Computed values

- Rb$_{2}$Zn$_{5}$As$_{4}$ (space group Cmcm): r2SCAN V$_{zz}$ at the Rb nucleus 4.37 ×10²¹ V/m², (V$_{xx}$ − V$_{yy}$)/V$_{zz}$ at the Rb site 0.34, Rb quadrupolar coupling magnitude 14.1 MHz, Rb NQR frequency ν$_{NQR}$ (highest line) 7.19 MHz
- Mg$_{2}$Ni$_{2}$Ge$_{3}$ (space group C2/m): r2SCAN V$_{zz}$ at the Mg nucleus -0.92 ×10²¹ V/m², (V$_{xx}$ − V$_{yy}$)/V$_{zz}$ at the Mg site 0.42, Mg quadrupolar coupling magnitude 4.45 MHz, Mg NQR frequency ν$_{NQR}$ (highest line) 1.29 MHz, V$_{zz}$ at the Ni nucleus -1.86 ×10²¹ V/m², (V$_{xx}$ − V$_{yy}$)/V$_{zz}$ at the Ni site 0.88